First-principles data

hydroxylated m-HfO2(001) slab with 7.6 bridge-bonded OH per nm² of surface, surface Hf atom (bonded to 6 O, and to C of the adsorbate; 1.2 Å below the adsorbate-free surface's top heavy atom) beside intact adsorbed HfCp(NMe2)3, adsorbed at a surface density of 0.95 × 10¹⁴ per cm² / HSE06 ΔSCF on r²SCAN+rVV10 geometries (remark: its lab check passed, but had no case like this; partly dissociated, with a bond stretched by over 18%; at best metastable, as a reacted form is lower; less sure for a transition metal in a compound) / ΔBE(Hf 4f7/2) vs. the substrate peak: -0.30 eV